Calculated properties

Q: What does r²SCAN give for BaY4Al5 in P4/mmm, tetragonal?
A: The ⟨q_Bader⟩(Ba) is 0.97 e, the ⟨q_Bader⟩(Y) is 1.36 e and the ⟨q_Bader⟩(Al) is -1.28 e.

Q: What does r²SCAN give for Ce3NdPm2N6 in C2/m, monoclinic?
A: The ⟨q_Bader⟩(Ce) is 1.83 e, the ⟨q_Bader⟩(Nd) is 1.75 e, the ⟨q_Bader⟩(Pm) is 1.76 e and the ⟨q_Bader⟩(N) is -1.79 e.

Q: What does r²SCAN give for ordered W0.25Mo0.75 in Pm-3n, cubic?
A: The ⟨q_Bader⟩(W) is -0.41 e and the ⟨q_Bader⟩(Mo) is 0.14 e.

Task: estimate the r2SCAN+rVV10 result for C7H2NBr2Cl in P21/m, monoclinic.
Answer: ⟨q_Bader⟩(C) 0.17 e, ⟨q_Bader⟩(H) 0.10 e, ⟨q_Bader⟩(N) -1.26 e, ⟨q_Bader⟩(Br) 0.03 e and ⟨q_Bader⟩(Cl) -0.21 e

Task: estimate the r²SCAN result for Tb3Tl5 in Cmcm, orthorhombic.
Answer: ⟨q_Bader⟩(Tb) 1.46 e and ⟨q_Bader⟩(Tl) -0.87 e

Q: What does r²SCAN give for ScRhAu in P63/mmc, hexagonal?
A: The ⟨q_Bader⟩(Sc) is 1.63 e, the ⟨q_Bader⟩(Rh) is -0.88 e and the ⟨q_Bader⟩(Au) is -0.75 e.

Task: estimate the r²SCAN result for La2Pd4Pt2P in I4/mmm, tetragonal.
Answer: ⟨q_Bader⟩(La) 1.64 e, ⟨q_Bader⟩(Pd) -0.39 e, ⟨q_Bader⟩(Pt) -0.84 e and ⟨q_Bader⟩(P) -0.05 e

Q: What does r²SCAN give for Sr3Ni4Sn4 in I-43m?
A: The ⟨q_Bader⟩(Sr) is 1.31 e, the ⟨q_Bader⟩(Ni) is -0.43 e and the ⟨q_Bader⟩(Sn) is -0.55 e.

Q: What does r²SCAN give for Sc2MgFeC in P4/mmm, tetragonal?
A: The ⟨q_Bader⟩(Sc) is 1.41 e, the ⟨q_Bader⟩(Fe) is -0.91 e and the ⟨q_Bader⟩(C) is -1.96 e.

Task: estimate the r2SCAN+rVV10 result for Rb3La3HfTe8 in R-3m, rhombohedral.
Answer: ⟨q_Bader⟩(Rb) 0.79 e, ⟨q_Bader⟩(La) 1.75 e, ⟨q_Bader⟩(Hf) 1.92 e and ⟨q_Bader⟩(Te) -1.19 e

Task: estimate the r²SCAN result for ZnBeSe2 in Pmn21, orthorhombic.
Answer: ⟨q_Bader⟩(Zn) 0.82 e, ⟨q_Bader⟩(Be) 1.64 e and ⟨q_Bader⟩(Se) -1.23 e

Task: estimate the r2SCAN+rVV10 result for RbTbS2 in R-3m, rhombohedral.
Answer: ⟨q_Bader⟩(Rb) 0.80 e, ⟨q_Bader⟩(Tb) 1.96 e and ⟨q_Bader⟩(S) -1.38 e

Task: estimate the r²SCAN result for TiPd6Cu5 in Cmmm.
Answer: ⟨q_Bader⟩(Ti) 1.60 e, ⟨q_Bader⟩(Pd) -0.42 e and ⟨q_Bader⟩(Cu) 0.18 e

Q: What does r2SCAN+rVV10 give for Fr2Pb2O3 in I213?
A: The ⟨q_Bader⟩(Fr) is 0.81 e, the ⟨q_Bader⟩(Pb) is 1.13 e and the ⟨q_Bader⟩(O) is -1.29 e.

Q: What does r²SCAN give for TiTa2 in P42/mnm?
A: The ⟨q_Bader⟩(Ti) is 0.83 e and the ⟨q_Bader⟩(Ta) is -0.41 e.

Task: estimate the r²SCAN result for C15 LaOs2 in Fd-3m.
Answer: ⟨q_Bader⟩(La) 1.41 e and ⟨q_Bader⟩(Os) -0.70 e

Task: estimate the r²SCAN result for ordered RhIn0.2Ga0.8 in P4/mmm, tetragonal.
Answer: ⟨q_Bader⟩(Rh) -0.67 e, ⟨q_Bader⟩(In) 0.63 e and ⟨q_Bader⟩(Ga) 0.68 e

Task: estimate the r²SCAN result for Ba2Pt3Zn in Pmm2, orthorhombic.
Answer: ⟨q_Bader⟩(Ba) 1.34 e, ⟨q_Bader⟩(Pt) -0.94 e and ⟨q_Bader⟩(Zn) 0.15 e

Q: What does r²SCAN give for Ge3Se4 in C2/m?
A: The ⟨q_Bader⟩(Ge) is 0.79 e and the ⟨q_Bader⟩(Se) is -0.59 e.

Task: estimate the r²SCAN result for vanadium (V) in Fd-3m, cubic.
Answer: ⟨q_Bader⟩(V) 0.00 e

Task: estimate the r²SCAN result for La2MgPtO6 in R-3, rhombohedral.
Answer: ⟨q_Bader⟩(La) 2.15 e, ⟨q_Bader⟩(Mg) 1.76 e, ⟨q_Bader⟩(Pt) 1.56 e and ⟨q_Bader⟩(O) -1.27 e

Q: What does r²SCAN give for Sc4Nb2Sn3N3 in C2/c, monoclinic?
A: The ⟨q_Bader⟩(Sc) is 1.59 e, the ⟨q_Bader⟩(Nb) is 1.11 e, the ⟨q_Bader⟩(Sn) is -0.97 e and the ⟨q_Bader⟩(N) is -1.90 e.

Task: estimate the r²SCAN result for Ni9AlSb2 in P4/mmm, tetragonal.
Answer: ⟨q_Bader⟩(Ni) -0.30 e, ⟨q_Bader⟩(Al) 1.96 e and ⟨q_Bader⟩(Sb) 0.36 e

Task: estimate the r²SCAN result for Ga4Sb2O9 in Pbam, orthorhombic.
Answer: ⟨q_Bader⟩(Ga) 2.00 e, ⟨q_Bader⟩(Sb) 1.97 e and ⟨q_Bader⟩(O) -1.33 e